Computed values

methylated a-SiO2 slab modeling SiOCH, bearing 2.8 Si-CH3 groups and 1.4 OH groups per nm², reaction FC6H4NH2 → C6H5FN* + H* (by N-H scission, opening one of the surface's Si-O bonds), 1.45 nm² cell; rev-vdW-DF2//r²SCAN+rVV10 (remark: r2SCAN+rVV10 missed its lab check on barriers; one patch of a glass that a learned potential made; the slab may have a lower form); activation barrier from the adsorbed state: 1.53 eV; TS energy relative to separated reactants: 0.62 eV